Q: What does phonons at Γ and the response to a field (r²SCAN+rVV10) give for monoclinic CsLuO₂ (space group P2₁/m) (temperature: 300, carriers: holes, doping: 19)?
A: The εs (AMSET input) is 13.8 and the effective polar optical phonon energy is 51 meV.